compound, space group, system, theory, remark, result, measured
monoclinic Nb2WTiO8, Pm, -0.8% biaxial strain in the (001) plane, PBE, -, volume per atom 11.4 A^3/atom, -
C15 NaPt2, Fd-3m, at 2.5 GPa, PBEsol, doubtful, a-axis length 7.433 Å, "NaPt2 (C15 Cu2Mg type, Fd-3m) at ambient pressure: a = 7.48 Å"